Calculated properties

We ran r2SCAN on the (110) surface of Ni2AgCu5 [Pmm2] (10.4 Å film) and found that its mean distance to the nearest neighbour is 2.484 Å, its distance between the film's outermost nuclei is 8.861 Å and its shortest distance between two atoms is 2.441 Å. We ran r2SCAN on the (11$\bar{2}$0) facet of Hg3 Te4 Zn1 [R3m] (11.3 Å film) and found that its ionization energy is 5.16 eV. We ran LDA on a freestanding sheet of Br1 Cl1 Zr1 (remark: doubtful) and found that its ionization energy is 4.28 eV. We ran HSE06 on Ru12 Si7 Zr2 [P$\bar{6}$] and found that its density of states within about 0.4 eV of the Fermi level is 0.591 states/eV per atom. When the point defect Ta$_\text{Fe}^{0}$ in Fe1 Ta1 Ti2 [P4/mmm] (32-atom cell) is calculated with r2SCAN+rVV10, the density of states within about 0.4 eV of the Fermi level is 0.852 states/eV per atom. We ran HSE06+D3 on Ga3 In5 Se6 Te2 [Cm] and found that its volume is 29.9 Å³/atom. When the (0 1 0) facet of Pd3 Pt4 [Immm] (9.8 Å film) is calculated with r2SCAN, the density of states within about 0.2 eV of the Fermi level is 1.732 states/eV per atom. We ran PBEsol on the (0001) facet of Co2 Ga2 Sn1 [P$\bar{3}$m1] (9.7 Å film) and found that its work function is 4.73 eV. When a freestanding sheet of Ga1 In1 Se1 Te1 [P6$_{3}$mc] (2 layers) is calculated with HISS+SOC, the calculated band gap is 2.02 eV. When the point defect Ge$_\text{Si}^{0}$ (site 8 of 9) in Ge4 Si9 Sn1 [R3m] (42-atom cell, from the pure elements) is calculated with r2SCAN, the defect formation energy is -0.01 eV. We ran r2SCAN on the point defect N$_\text{O}$ (4-fold site) in O3 V1 Zn1 [Cmcm] (1 in 18) and found that its substitution energy is 3.40 eV. When the point defect V$_\text{Sr}^{0}$ in Ir4 Sn4 Sr3 [I$\bar{4}$2m] (33-atom cell, from the pure elements) is calculated with PBEsol, the defect formation energy is 2.45 eV. When Cu1 Ni4 Pt5 [P4/mmm] is calculated with PBEsol, the bulk modulus is 245 GPa. When the (11$\bar{2}$0) facet of As1 Cu1 Ge1 S1 [R3m] (7.6 Å film) is calculated with PBEsol, the surface energy is 0.61 J/m2. When the point defect Ag$_\text{Pt}$ in Mo1 Ni1 Pd1 Pt1 [P4mm] (1 in 8) is calculated with LDA, the density of states within about 0.4 eV of the Fermi level is 0.883 states/eV per atom. When the (100) surface of TiNbSi4 [C2/m] (13.6 Å film) is calculated with LDA, the density of states within about 0.2 eV of the Fermi level is 0.584 states/eV per atom. We ran HSE06 on the (0001) facet of Ni1 Sb1 Sn1 [R$\bar{3}$m] (7.0 Å film) (remark: doubtful: it includes the strain energy of another functional's geometry) and found that its surface energy is 0.39 J/m2. When Ru substituting for Ir in CrIrGa2 [Fm-3m] (1 in 8) is calculated with r2SCAN, the density of states within about 0.4 eV of the Fermi level is 0.334 states/eV per atom, the spin polarisation near the Fermi level is 49.13 %, the net spin moment of the cell is 25.71 μB and the largest spin moment on one atom is 3.335 μB. We ran r2SCAN on Cd5HgSbSe5 [R3] (middle pair) and found that its lattice constant a is 7.558 Å, its lattice constant c is 43.48 Å and its shortest distance between the two Sb atoms is 7.009 Å. We ran LDA on a freestanding sheet of Se2 Zr1 [P6$_{3}$mc] (2 layers) and found that its cleavage energy is 0.20 J/m2. When the point defect V$_\text{N}^{0}$ (site 3 of 8) in Al1 Ga1 In6 N8 [Cm] (32-atom cell) is calculated with r2SCAN, the calculated widest gap near the Fermi level is 1.317 eV and the calculated gap between filled and empty levels is 0.000 eV. We ran MACE-MPA-0 (machine-learned potential) on Mg3 S5 Se1 Zn3 [P1] and found that its transverse speed of sound in a polycrystal is 2.759 km/s and its elastic Debye temperature is 327.2 K. When the (0 0 1) facet of C2 Hf2 Ti1 [C2/m] (5.9 Å film) is calculated with r2SCAN+rVV10 (remark: doubtful: it includes the strain energy of another functional's geometry), the surface energy is 2.41 J/m2. When the point defect Ge$_\text{V}$ in scheelite-type YVO$_{4}$ (1 in 4) is calculated with r2SCAN, the net spin moment of the cell is 1 μB and the largest spin moment on one atom is 0.144 μB. We ran PBEsol on Sc4Au2HgAl [C2/m] and found that its calculated band gap is 0.00 eV. We ran HISS+SOC on the (0 1 0) facet of Ba1 Br2 Hg1 O2 Pb1 [Cm] (6.2 Å film) and found that its electron affinity is 2.42 eV. When As4 Ga3 In1 [Pm$\bar{3}$m] is calculated with PBEsol (remark: doubtful: the cell and its end members may not have kept one structure), the energy of mixing from InAs and GaAs in the Fm-3m structure is 32.92 meV/atom. When the (1 0 0) facet of Ba1 Co1 O8 Te2 [C2/m] (8.5 Å film) is calculated with mTASK, the largest spin moment on one atom is 3.177 μB. When Cd1 Mg2 O5 Zn2 [Imm2] is calculated with SevenNet-0 (machine-learned potential), the bulk modulus is 115 GPa. When paraelectric alpha-K$_{2}$ZnBr$_{4}$ is calculated with r2SCAN+D4, the calculated widest gap near the Fermi level is 4.345 eV and the calculated gap between filled and empty levels is 4.345 eV. We ran r2SCAN on the point defect V$_\text{Si}^{0}$ (10-fold site) in Pt2 Si2 Ti1 Zr1 [R3m] (24-atom cell, from the pure elements) and found that its defect formation energy is 3.80 eV. When Ag substituting for Ni in NiZnAs [F-43m] (1 in 8) is calculated with PBEsol+DMFT, the largest lasting moment of a d shell in the paramagnet is 0.039 μB and the largest instantaneous moment of a d shell is 0.949 μB.